{"compound": "monoclinic TaNbO5", "space_group": "#6", "method": "PET-OMat-S+D3(BJ) (machine-learned potential)", "cell volume per atom [Å3/atom]": 14.1}
{"compound": "orthorhombic Ta3Ti5Si8", "space_group": "#25", "method": "PBE", "cell volume per atom [Å3/atom]": 15.1}
{"compound": "rhombohedral ordered MgS0.5Se0.5", "space_group": "#166", "method": "RPBE", "cell volume per atom [Å3/atom]": 20.4}
{"compound": "orthorhombic ordered W0.25Mo0.75", "space_group": "#71", "method": "EAM (force field)", "cell volume per atom [Å3/atom]": 15.8}